First-principles data

| Formula | Symmetry | Method | Remark | Mixing enthalpy with respect to P63/mmc BaMnO3 and P63/mmc SrMnO3 [meV/atom] |
|---|---|---|---|---|
| BaSrMn2O6 | P-6m2 | DFT-PBEsol | not the ground state; doubtful: the cell and its end members may not have kept one structure | 11.54 |